SrTi0.5Ru0.5O3 (space group Pm-3m), random alloy / r2SCAN / mean sizes of spin moments in atomic spheres (Ru): 1.11 μB / mean sizes of spin moments in atomic spheres (O): 0.09 μB
GdAl0.25Sc0.75O3 (space group Pnma), random alloy / r2SCAN / mean sizes of spin moments in atomic spheres (Gd): 6.85 μB
Sr2V0.25Ti0.75O4 (space group I4/mmm), random alloy / r2SCAN+U / mean sizes of spin moments in atomic spheres (V): 0.76 μB
Ga0.633Mn0.367Sb (space group F-43m), random alloy / r2SCAN+rVV10 / mean sizes of spin moments in atomic spheres (Mn): 4.06 μB / mean sizes of spin moments in atomic spheres (Sb): 0.09 μB
LaRh1.5Co0.5Ge2 (space group I4/mmm), random alloy / r2SCAN / mean sizes of spin moments in atomic spheres (Co): 1.30 μB
Mn0.75Ta0.25CoGe (space group Pnma), random alloy / r2SCAN / mean sizes of spin moments in atomic spheres (Mn): 3.65 μB / mean sizes of spin moments in atomic spheres (Co): 0.92 μB / mean sizes of spin moments in atomic spheres (Ge): 0.06 μB
(V0.9375Mn0.0625)2O5 (space group Pmmn), random alloy / r2SCAN+rVV10 / mean sizes of spin moments in atomic spheres (Mn): 1.52 μB
V0.75Fe2.25Se4 (space group C2/m), random alloy / r2SCAN / mean sizes of spin moments in atomic spheres (Fe): 3.41 μB / mean sizes of spin moments in atomic spheres (V): 1.67 μB / mean sizes of spin moments in atomic spheres (Se): 0.06 μB
CoAlGa (76.7% Ga) (space group Pm-3m), random alloy / r2SCAN / mean sizes of spin moments in atomic spheres (Co): 0.68 μB
Co0.492Pt0.508 (space group Fm-3m), random alloy / r2SCAN / mean sizes of spin moments in atomic spheres (Pt): 0.34 μB / mean sizes of spin moments in atomic spheres (Co): 2.14 μB
Ni0.5Zn0.5TiO3 (space group R-3), random alloy / r2SCAN+U / mean sizes of spin moments in atomic spheres (Ni): 1.70 μB
Cu2Hg0.25Co0.75GeS4 (space group I-42m), random alloy / r2SCAN / mean sizes of spin moments in atomic spheres (Co): 2.25 μB
Gd0.625Ca0.375TiO3 (space group Pnma), random alloy / r2SCAN+U / mean sizes of spin moments in atomic spheres (Gd): 6.84 μB / mean sizes of spin moments in atomic spheres (Ti): 0.43 μB
Ni0.75Cr0.25O (space group Fm-3m), random alloy / r2SCAN+U (remark: The cell didn't keep the structure that is given, since it was strained by 4%, so its values are those of a distorted form) / mean sizes of spin moments in atomic spheres (Cr): 3.09 μB / mean sizes of spin moments in atomic spheres (Ni): 1.65 μB
Mn0.75Sc0.25Pd (space group P4/mmm), random alloy / r2SCAN / mean sizes of spin moments in atomic spheres (Mn): 4.14 μB / mean sizes of spin moments in atomic spheres (Sc): 0.12 μB
Sr2V0.125Ti0.875O4 (space group I4/mmm), random alloy / r2SCAN+U / mean sizes of spin moments in atomic spheres (V): 0.76 μB